When neutral interstitial H in lonsdaleite silicon (36 atoms per supercell, pure elements as reference) is calculated with PBEsol, the energy of formation is 1.42 eV.
When a neutral S interstitial in Cd₂ZnSSe₂ [I4̄m2] (30 atoms per supercell, pure elements as reference) is calculated with r²SCAN, the energy of formation is 1.34 eV.
When a neutral vacancy on the Si sublattice (site 3 of 4) in Si₈CGe₇ [P1] (32 atoms per supercell, pure elements as reference) is calculated with PET-OMat-S (machine-learned potential), the energy of formation is 2.38 eV.
When a neutral vacancy on the O sublattice in corundum-type vanadium(III) oxide [R3̄c] (V-rich case, periodic cell with 40 atoms) is calculated with r²SCAN (remark: doubtful: it includes the strain energy of another functional's geometry), the energy of formation is 1.13 eV.
When a neutral vacancy on the Si sublattice in B20 cobalt monosilicide (Co-rich case, periodic cell with 32 atoms) is calculated with PBE, the energy of formation is 1.33 eV.
When a neutral vacancy on the Sb sublattice in SnBiSbTe₄ [R3m] (28 atoms per supercell, pure elements as reference) is calculated with MACE-MPA-0 (machine-learned potential) (remark: doubtful: it includes the strain energy of another functional's geometry), the energy of formation is 0.72 eV.
We ran PBE on neutral antisite Si on the Ge sublattice (site 7 of 10) in Ge₅Si₃ [P1] (Si-rich case, periodic cell with 32 atoms) and found that its energy of formation is 0.03 eV.
When a neutral vacancy on the Ti sublattice in HfTiN₂ [P4/mmm] (in-plane strain: +2% biaxial, plane: (001), cell size: 32 atoms, μi = μi(pure element)) is calculated with LDA (remark: doubtful: it includes the strain energy of another functional's geometry), the energy of formation is 3.36 eV.
We ran PBEsol on a neutral vacancy on the Au sublattice (2-fold site) in tetragonal CsAuCl₃ perovskite [I4/mmm] (30 atoms per supercell, pure elements as reference) and found that its energy of formation is 1.00 eV.
We ran PBE on neutral antisite Si on the Au sublattice in CoAuSi₂ [Pmn2₁] (32 atoms per supercell, pure elements as reference) (remark: doubtful: it includes the strain energy of another functional's geometry) and found that its energy of formation is 0.56 eV.
When a neutral vacancy on the Ge sublattice (site 3 of 3) in Si₂CGe [P3m1] (36 atoms per supercell, pure elements as reference) is calculated with PET-OMat-S (machine-learned potential), the energy of formation is -1.15 eV.
We ran MACE-MPA-0+D3(BJ) (machine-learned potential) on a neutral vacancy on the C sublattice (site 2 of 2) in 4H-silicon carbide [P6₃mc] (-0.75% biaxial (0001) strain, 32-atom supercell, C-rich conditions) and found that its energy of formation is 3.21 eV.
We ran PBEsol on a neutral vacancy on the Mg sublattice (site 2 of 5) in Mg₅ZnO₆ [Amm2] (48 atoms per supercell, pure elements as reference) and found that its energy of formation is 8.10 eV.
When a neutral H interstitial in 2H-WSe2 [P63/mmc] (24-atom cell, Se-rich) is calculated with AM05 (remark: doubtful: it includes the strain energy of another functional's geometry), the energy of formation is 1.14 eV.
We ran r²SCAN on a neutral vacancy on the In sublattice in indium(I) chloride (InCl) [Cmcm] (In-rich case, periodic cell with 24 atoms) and found that its energy of formation is 0.93 eV.
When neutral interstitial Cu in Zr₃Si₃N₈ [R3] (28 atoms per supercell, pure elements as reference) is calculated with PBEsol, the energy of formation is 3.12 eV.